Compound	Space group	Case	Theory	Remark	Result
Co<sub>2</sub>GeSi	P2<sub>1</sub>, monoclinic	(001) face, film 9.1 angstroms in thickness	PBE	-	average nearest-neighbour interatomic distance 2.295 Å; film thickness measured between the outermost atomic centers 8.399 Å; shortest interatomic distance 2.219 Å
In<sub>3</sub>Al<sub>2</sub>BP<sub>3</sub>Sb<sub>3</sub>	P31m, trigonal	-	PBE	-	direction-averaged hole mass m<sub>h</sub> (harmonic mean) 0.171 mₑ
Zn<sub>5</sub>SeTe<sub>4</sub>	R3m, rhombohedral	(11-20) face, film 4.2 angstroms in thickness	r2SCAN+D3(BJ)	-	IP 5.69 eV
θ-Al<sub>2</sub>O<sub>3</sub>	-	neutral vacancy on the O sublattice (site 1 of 3), 30 atoms per supercell	LDA	-	average outward breathing displacement of the defect's nearest neighbours -0.058 Å; max. displacement of host atoms 0.217 Å
1T-SnS<sub>2</sub>	-	Sb substitutional on Sn, on 1 of 9 sublattice sites	LDA	doubtful	net spin magnetic moment per cell 0.000 μB; largest atomic spin magnetic moment 0.000 μB
kappa-Fe<sub>3</sub>AlC	-	-	PBEsol	-	DOS within ~0.4 eV of E<sub>F</sub> 1.035 states/eV per atom; spin polarization near the Fermi level -33.09 %; C<sub>11</sub> 459.7 GPa; largest atomic spin magnetic moment 0.491 μB
GeSi<sub>2</sub>	P1, triclinic	Al substitutional on Ge (next to 1 Ge and 3 Si), on 1 of 8 sublattice sites	r2SCAN	doubtful: it includes the strain energy of another functional's geometry	substitutional energy 0.70 eV
ZnS	Imm2	P substituting for S, under +0.75% of biaxial strain in the (110) plane, 12.5% P	PBEsol	-	length of lattice vector a 3.767 Å; lattice parameter b 3.818 Å; lattice constant c 5.399 Å; average distance from the dopant site to its 4 nearest neighbors 2.302 Å; per-atom volume change ΔV/V<sub>0</sub> -0.040 %
Si<sub>3</sub>P<sub>4</sub>	I-43d, cubic	neutral vacancy on the Si sublattice, 28 atoms per supercell	revTPSS	doubtful: the average over energy may be far from the value at the Fermi level itself, and can even change the other way	DOS within ~0.4 eV of E<sub>F</sub> 0.292 states/eV per atom
lithium gallium aluminum oxide (Li<sub>2</sub>GaAlO<sub>4</sub>)	C2/m, monoclinic	-	PBE	-	heat of formation -2.34 eV atom⁻¹
Cd<sub>2</sub>AsCl	P3m1, trigonal	-	PET-MAD-S 1.6 (machine-learned potential)	-	C<sub>44</sub> 6.79 GPa; Hill-averaged Poisson ratio 0.352; isotropic aggregate V<sub>P</sub> 3.091 km s⁻¹; transverse sound velocity v<sub>t</sub> of the polycrystalline aggregate 1.476 km s⁻¹; Θ<sub>D</sub> (elastic) 160.2 K
δ-WN	-	neutral C interstitial, 36 atoms per supercell	r2SCAN	-	DOS within ~0.4 eV of E<sub>F</sub> 0.440 states/eV per atom
B<sub>3</sub>N<sub>2</sub>P	P3m1, trigonal	-	MACE-MPA-0 (machine-learned potential)	-	Hill-averaged shear modulus G<sub>H</sub> 135.1 GPa; isotropic Young's modulus in the Voigt–Reuss–Hill (VRH) scheme 345.3 GPa; C<sub>11</sub> 372.7 GPa; C<sub>12</sub> 132.1 GPa; C<sub>13</sub> 203.3 GPa; C<sub>33</sub> 626.2 GPa
silver sulfide (Ag<sub>2</sub>S)	Cmcm, orthorhombic	(100) face, film 9.2 angstroms in thickness	PBE	-	IP 5.78 eV
Si<sub>2</sub>CGe	I-42d, tetragonal	(110) face, film 3.5 angstroms in thickness	rev-vdW-DF2	doubtful: it includes the strain energy of another functional's geometry	specific surface energy 1.11 J m⁻²
Cs<sub>3</sub>Mg<sub>3</sub>Br<sub>5</sub>Cl<sub>4</sub>	P-1, triclinic	-	SevenNet-0 (machine-learned potential)	-	transverse sound velocity v<sub>t</sub> of the polycrystalline aggregate 1.509 km s⁻¹; Θ<sub>D</sub> (elastic) 158.8 K